Computed values

Compound, Symmetry, Method, Remark, Maximum zone-center phonon frequency (no LO-TO splitting) [cm^-1]
HfFeRhAl, F-43m, SevenNet-l3i5 (machine-learned potential), without LO-TO splitting, 258
Hf2SSe3, P2/m, rVV10, without LO-TO splitting, 281
tetragonal Y4Au3Zn, P4/mmm, DFT-PBEsol, without LO-TO splitting, 178
tetragonal Sc2NbSi2, P4/mbm, SevenNet-l3i5 (machine-learned potential), without LO-TO splitting, 395